Computed values

With TASK, we obtain for interstitial H near the interface of SiO2 on the polar faces of 4H-SiC (model 3) (4.9 Å into the 4H-SiC from interface 1, the Si face, (0001), of 4H-SiC against SiO2, bonded to 1 C + 1 Si at charge +1, bonded to 3 Si at charge -1) (remark: one site in one model; a metastable level in HSE06; the same calculation in HSE06 missed its lab check) a +1/0 trap level above the valence band edge of 4H-SiC of 2.30 eV and a 0/-1 trap level above the valence band edge of 4H-SiC of 0.76 eV. With ωB97M-V/SMD//B3LYP-D4, we obtain for GeH(GeH3)(OH)-GeH3 as a germanium cluster model, Ge-Ge bond oxidized by CH3CO3H(aq) with HF(aq) (3 additional explicit water molecules, 1 M preassociated etchant, stepwise oxidation) (remark: this method missed its lab check) a ΔG of the reactant complex vs. separated reactants (25 °C) of 17.2 kJ/mol, a free energy of the adduct intermediate relative to the isolated reactants at 25 °C of 23.6 kJ/mol and a Gibbs energy ΔG of the post-reactive complex relative to the reactants at infinite separation (25 °C) of -373.9 kJ/mol. With TASK on r2SCAN geometries, we obtain for hexagonal ZnO (P63mc) with As substituting for 6.25% of the Zn atoms (2.6×10²¹ cm⁻³) (neutral dopant superlattice, lattice fixed at the undoped r2SCAN value, C_s site, without SOC) (remark: not checked against measurements) a Fermi level relative to the conduction band minimum in the rigid-band model of the undoped host with the same number of electrons of 1.711 eV and a Fermi-level density of states N(E_F) for the same number of electrons in rigid host bands of 3.2e+21 per eV per cm³. With DD-PBE0 on HSE06 geometries, we obtain for N on B's site next to interstitial H in h-BN [P63/mmc] (at the measured lattice, charge 0, spin 1/2, about Cs symmetry, nucleus: B with 3 N at 1.43 to 1.44 Å, 2.44 Å from the atom with the most spin, mean of 2 alike) an a_iso(¹¹B) of 12.4 MHz, a b(¹¹B) (A∥ = a + 2b) of 2.72 MHz, a C_Q(¹¹B) of 3.66 MHz and a N↑ − N↓ in the atom's Voronoi cell of 0.018 electrons.